First-principles data

crystal & system & method & remark & Bader charge of the reacting Mo atom at the transition state [e] & Bader charge of the reacting S atom at the transition state [e] & Bader charge of the reacting W atom at the transition state [e] & Bader charge of the reacting F atom at the transition state [e] \\
\hline
monolayer MoS2, with one top S in 16 missing & reaction WF6 → WF5* + F* (dissociative adsorption), 1.40 nm² supercell & r²SCAN+rVV10 & the saddle covers only part of the step & 1.37 & -0.64 & 3.05 & -0.76 \\